At the HSE06 level, the (101) surface of MgZr3Co2 (P4/mmm) (11.8 Å film) shows a density of states within about 0.2 eV of the Fermi level of 0.479 states/eV per atom, a spin polarisation near the Fermi level of 25.94 % and a largest spin moment on one atom of 1.683 μB.